First-principles data

formula, symmetry, method, theoretical band gap Eg [eV]
AuNi4Sc, F-43m, TASK, 0.0
TaAgInSn, Pmmm, DFT (r2SCAN), 0.0